DFT results

Crystal, Space group, Theory, Remark, Result
fcc Hf, -, PBE, doubtful, mean Fermi velocity 4.481 10⁵ m/s
CsCl-type CoSi, Pm-3m, PBE, doubtful: the cell is unstable against strain in DFT, shear modulus (Hill average) 31.04 GPa; Young's modulus (Hill average) 88.63 GPa; elastic constant C11 215.9 GPa; elastic constant C12 198.9 GPa; elastic constant C44 68.05 GPa; Poisson's ratio (Hill average) 0.428
B2N3Sb, "Cm, #8", PBE, -, volume 15.2 Å³ per atom
NiO4P, "P3121, #152", r2SCAN, -, net magnetic moment 0.50 μB per atom